harmonic transition-state theory on RPBE//rev-vdW-DF2 gives the surface reaction RuCl2(CO)3_ads → RuCl(CO)3_ads + Cl_ads on Ru(0001) with 23.6 × 10¹⁴ cm⁻² of preadsorbed B (1.02 nm² cell) (remark: the surface itself rearranges; the layer has a lower arrangement that the search missed; the saddle has no imaginary mode on a rigid slab; the search may have missed a lower arrangement of the layer; may be too fast, as any rise to the separated fragments isn't counted; further bonds break past the saddle) a log₁₀ of the forward rate constant k_f (s⁻¹) at 200 °C of 10.3, a log₁₀ of the forward rate constant k_f (s⁻¹) at 300 °C of 10.8 and a log₁₀ of the forward rate constant k_f (s⁻¹) at 400 °C of 11.1.
r2SCAN predicts that the (Be_Ga + Ti_Ga) complex in β-Ga2O3 in C2/m (charge 0, at a 4-fold site of Ga and a 6-fold site of Ga, C1 symmetry) has a mean separation of the defect's beryllium atom from 2 neighbouring oxygen atoms of 1.621 Å and a total magnetic moment (spin contribution) of 0 μB.
ωB97M-V/SMD//B3LYP-D4 gives Ge(OH)3-GeH3 as a germanium cluster model, Ge-Ge bond oxidized by CH3CO3H(aq) with HF(aq) (3 further explicit waters, etchant at 1 mol/L, its parts already together, multistep oxidation) (remark: this method missed its lab check) a ΔG(INT3, adduct) vs. separated reactants at 25 °C of 42.2 kJ mol⁻¹, a Gibbs energy of the fourth transition state relative to the separated reactants (Ge-O forms, Ge-Ge breaks, O-O breaks and H transfer, 25 °C) of 95.6 kJ/mol and a G_rel of the product complex (25 °C, reference: infinitely separated reactants) of -368.0 kJ mol⁻¹.
ωB97M-V//r²SCAN+rVV10 with a CCSD(T) cluster correction predicts that the etch step (*C)2(*CH)CH + H(g) → (*C)2CH2 + *CH• (H• breaking the C-C dimer bond) on H-terminated diamond(100)-(2×1) with one H per dimer atom (1.01 nm² cell) (remark: not checked against measurements) has an energy of reaction, separated reactants to product of -0.59 eV.
DD-PBE0 on HSE06 geometries gives the (Li_Al + Sc_Al) complex in wurtzite AlN (charge +1, spin 3/2, about Cs symmetry, nucleus: N with 3 Al at 1.89 to 1.92 Å and 1 Li at 2.07 Å, 3.53 Å from the atom with the most spin, mean of 2 alike) an isotropic ¹⁴N hfcc of 6.17 MHz, a ¹⁴N anisotropic hyperfine constant b (A∥ = a + 2b) of 11.2 MHz, a ¹⁴N nuclear quadrupole coupling constant of 5.33 MHz and an atomic spin population (Voronoi partitioning) of 0.715 electrons.
HSE06 gives Ag_Nb in trigonal LiNbO3 a luminescence band width at 300 K for capture of an electron by the defect with charge -2 of 0.70 eV.
HSE06 gives O_i point defect near the interface of a-Al2O3 on a-InGa3Zn2O8 (5.8 Å into the amorphous InGa3Zn2O8 from interface 1, bonded to 1 O at charge +2, bonded to 1 Ga + 2 In + 1 Zn at charge -2) (remark: one site in one model; a metastable level; the defect moves or rebonds away from this site; its depth differs with its charge; this method missed its lab check) a defect level (-1/-2) above E_V of a-InGa3Zn2O8 of 1.03 eV, a thermodynamic transition level (-1/-2), energy below the conduction band minimum of amorphous InGa3Zn2O8 of 1.83 eV, a defect level (-1/-2) above E_V of a-Al2O3 of 0.61 eV and a thermodynamic transition level (-1/-2), energy below the conduction band minimum of amorphous Al2O3 of 4.82 eV.
r²SCAN+rVV10 predicts that the band of the Pt-C stretch of CH3 bonded to two Mo and Pt (mixed with the Pt-C stretch of CH3 bonded to Pt; one mode per cell) at the reacting site after the step Pt(MeCp)Me3 → Pt(MeCp)Me2* + Me* on clean (110) surface of molybdenum (1.1 nm² cell) (remark: not checked against measurements; other bonds also changed, which the equation doesn't show; the product may have lower forms) has an infrared intensity I_⊥ (per cell, field perpendicular to the surface plane) of 1.5 km/mol.
rev-vdW-DF2 with HSE06 band edges predicts that Ce_Hf in ordered Hf0.5Zr0.5O2 in Cmmm (with the pure elements as reservoirs) (remark: not checked against measurements) has an E_form (E_F at midgap) of 0.96 eV and a stable charge state q at midgap E_F of 0.00 e.
r²SCAN+rVV10 gives the reaction Br(g) → Br(surface) on initially bare Si(111), with adatoms and rest atoms (2×2), after adsorbing 15.6 Br per nm² (1.53 nm² cell) (remark: this method missed its lab check on metals; a rebuilt layer, which a real surface needn't reach) an average reaction energy from zero to this coverage of -2.75 eV.
PBEsol predicts that the band of the O-H stretch of weakly hydrogen-bonded OH bonded to Ga (the lower in wavenumber of 2 such; 5 modes per cell) on GaN(0001), with OH on three in four of the top Ga atoms and H2O on the rest (1.0 nm² cell) (remark: the slab has an unscreened polarization field; another conformer than in r2SCAN+rVV10) has a ⟨d⟩ of the stretching bonds of 0.985 Å.
G0W0@ωB97X-D3(BJ)//ωB97X-D3(BJ) gives gaseous TiCl3(NEt2) (name: trichloro(diethylamido)titanium) (remark: not checked against measurements) an ionisation energy of occupied level 19, counted from the highest, degenerate levels grouped of 23.6 eV, an ionisation energy of occupied level 20, counted from the highest, degenerate levels grouped of 24.2 eV, an ionisation energy of occupied level 21, counted from the highest, degenerate levels grouped of 24.3 eV, an ionisation energy of occupied level 22, counted from the highest, degenerate levels grouped of 24.9 eV and an ionisation energy of occupied level 23, counted from the highest, degenerate levels grouped of 28.3 eV.
RPBE//rev-vdW-DF2 predicts that AlFI2 on the Al-terminated (110) surface of D0₂₃ ZrAl3 (remark: the same calculation in rev-vdW-DF2 missed its lab check on binding energies) has a harmonic-oscillator adsorption free energy at 10 Pa, 200 °C of -0.35 eV, a harmonic-oscillator adsorption free energy at 10 Pa, 300 °C of -0.07 eV and a harmonic-oscillator adsorption free energy at 10 Pa, 400 °C of 0.20 eV.
LC-ωPBE-D3(BJ)/SMD//B3LYP-D4 gives the aqueous cleavage of the Si-O bond of Si(OH)2-O in the ring Si(OH)2O(SiH2O)3 (a cluster model of SiO2) by HF with HCl (3 further explicit waters, etchant at 1 mol/L, its parts already together, associative path) (remark: this method missed its lab check) a Gibbs free energy of association of the separated reactants into the reactant complex at 25 °C of 21.8 kJ mol⁻¹, a ΔG‡(TS1) relative to separated reactants (Si–F formation + 3 H transfers, 25 °C) of 58.4 kJ mol⁻¹, a relative free energy ΔG of the adduct IM1 at 25 °C (separated reactants taken as zero) of 22.7 kJ mol⁻¹, a Gibbs free energy of the second transition state (H transfer) relative to the separated reactants at 25 °C of 55.5 kJ mol⁻¹, a Gibbs free energy change from the separated reactants to the second intermediate, an adduct, at 25 °C of 45.0 kJ mol⁻¹ and a ΔG(INT3, adduct) vs. separated reactants at 25 °C of 44.4 kJ mol⁻¹.
r2SCAN predicts that Br migration in bulk fcc Rh (remark: this method missed its lab check) has an energy barrier for migration of the pair formed by Br on a Rh site and a Rh vacancy of 2.19 eV.
r²SCAN ΔSCF gives an In atom (neighbours O at 2.17, 2.19, 2.20, 2.24 and 2.26 Å; H at 1.87 Å; nearest metal Ga at 3.15 Å; 1.87 Å from the defect) at an O vacancy with one H 2.2 Å away (charge -1; as H on metal; the missing O was bonded to 1 In and 2 Ga; the metals nearest to the vacant site are Ga at 1.0 Å, Ga at 1.8 Å, In at 2.7 Å, In at 3.0 Å and Zn at 3.4 Å) in amorphous In-Ga-Zn-O (In:Ga:Zn = 2:1:1) (remark: not checked against measurements; a learned potential made the glass; metals trap two of the electrons, and in HSE06 such forms are almost never as stable as charge +1; without the cell's charged background, about 0.2 eV higher per unit of positive charge) an In 3d core-level shift (CLS) from the mean In binding energy in the pristine film of -0.11 eV.
LDA gives perovskite CaTiO3:Sr,Hf (1 Sr_Ca + 1 Hf_Ti per 8 f.u.) (one quasi-random cell, stress-free, space group P1, pseudocubic axes a ≤ b ≤ c, single domain at 0 K and fixed strain) (remark: the same calculation in r2SCAN+rVV10 missed its lab check; the perovskite cell's tilts and polarity may come from its cation order; the cell is polar, so this may be a frozen ferroelectric's response; r2SCAN+rVV10 overestimates undoped CaTiO3's permittivity) a secant permittivity along a between ±1 MV/cm of 139, a P(1 MV/cm) − P(0) along a in the stiffer sense of 12.18 μC/cm2, a W_st (1 MV/cm, E ∥ a, stiffer sense) of 5.11 J/cm³, a field-induced polarization along a at 1 MV/cm (softer sense) of 12.19 μC/cm2 and a stored energy density ∫E dP from 0 to 1 MV/cm along a, in the softer sense of 4.70 J/cm³.
LAK on r²SCAN geometries predicts that an O atom (neighbours Ga at 1.82 Å (which has 4 O), Ga at 1.88 Å (4 O), In at 2.23 Å (6 O); 1.76 Å from the defect) at an O vacancy (charge +2; the missing O was bonded to 1 In and 2 Ga; nearest metals Ga at 1.9 Å, Ga at 2.3 Å, In at 2.5 Å, In at 3.0 Å and Ga at 3.2 Å) in amorphous In-Ga-Zn-O (In:Ga:Zn = 2:3:1) (remark: such values missed their lab check; a learned potential made the glass) has an oxygen-17 quadrupolar coupling C_Q of 5.12 MHz and a quadrupolar asymmetry parameter η_Q of 0.49.
rev-vdW-DF2//r²SCAN+rVV10 predicts that the etch reaction ScF3(s) + Htfac(g) → ScF2(tfac)(g) + HF(g) (tfac = trifluoroacetylacetonate) of bulk ScF3 crystal in Pm-3m (remark: only r2SCAN+rVV10 has a lab check's verdict) has an energy change of the overall reaction per etched atom of 2.54 eV.
HSE06-D3(BJ)//r²SCAN+rVV10 predicts that the etch step H(g) → H (on the site's neighbour Ge), with the surface's Ge-Ge parted (the first reaction of H• near the Ge-Ge back bond of (*Ge)(*Si)GeH2; once the site has reacted with 1 H2) on Si0.5Ge0.5(100)-(2×1), with one H on each dimer atom (near the site: one Ge that starts bonded to Si at 2.39, Ge at 2.43, Ge at 2.44 and Ge at 2.45 Å, 1.22 nm² cell) (remark: its k-points omit Γ, so the gap may be too wide; one random arrangement of the alloy) has a calculated HOMO–LUMO gap of the thin slab before the step, including surface states of 2.15 eV, an energy of the highest occupied state of the initial slab, referenced to vacuum of -5.27 eV, a vacuum-referenced lowest unoccupied eigenvalue of the slab prior to the step of -3.12 eV and a calculated electronic band gap of the product-adsorbed thin slab, with surface states included of 0.97 eV.
binary-encounter-Bethe (BEB) theory on G0W0 levels//ωB97X-D3(BJ) gives gaseous B(NH3) (name: ammineboron) (remark: not checked against measurements) a 50 eV total electron ionisation (EI) cross-section of 6.60 Å², a 70 eV total electron ionisation (EI) cross-section of 6.58 Å², a 100 eV total electron ionisation (EI) cross-section of 6.12 Å², a 200 eV total electron ionisation (EI) cross-section of 4.60 Å², a 500 eV total electron ionisation (EI) cross-section of 2.61 Å² and a 1000 eV total electron ionisation (EI) cross-section of 1.56 Å².
r2SCAN gives O interstitial (O_i) near the interface, o-Hf0.5Zr0.5O2(100) on a-Al2O3 (0.6 Å into the orthorhombic Hf0.5Zr0.5O2 from interface 1, bonded to 1 Hf + 1 O + 1 Zr at charge 0, bonded to 2 Al + 1 Hf + 1 Zr at charge -2) (remark: one site in one model; a metastable level in HSE06; the defect moves or rebonds away from this site; the same calculation in HSE06 missed its lab check) a position of the 0/-1 level above the valence-band top of orthorhombic Hf0.5Zr0.5O2 of 1.92 eV.
r2SCAN gives an In atom (bonded to 6 O; 3.91 Å from the defect) at an O vacancy (charge +2; the missing O was bonded to 4 Zn; nearest metals Zn at 1.9 Å, Zn at 2.0 Å, Zn at 2.1 Å, Zn at 2.9 Å and Zn at 3.3 Å) in amorphous In-Zn mixed oxide with a molar In-to-Zn ratio of 1:5 (remark: not checked against measurements; a learned potential made the glass; without the cell's charged background, about 0.2 eV higher per unit of positive charge; with the core hole its sign may differ) an initial-state contribution to the In 1s binding energy shift from the average over In atoms in the defect-free film of -0.72 eV and an In 1s binding energy shift in the initial-state approximation, relative to the same atom without the defect of -0.18 eV.
harmonic transition-state theory on RPBE//rev-vdW-DF2 predicts that the Si2Cl6* → 2 SiCl3* step on the Co/Si-terminated CoSi(100) surface at a precoverage of 3.4 PF3 per nm² (1.17 nm² cell) (remark: the barrier may be far too high, as the path may not begin at the reactant's lowest pose; may be too fast, as any rise to the separated fragments isn't counted; further bonds break past the saddle; the reactant is unbound in this method, so this means little) has a log₁₀ of the forward rate constant k_f (s⁻¹) at 200 °C of -14.8, a log₁₀ of the forward rate constant k_f (s⁻¹) at 300 °C of -10.0 and a log₁₀ of the forward rate constant k_f (s⁻¹) at 400 °C of -6.6.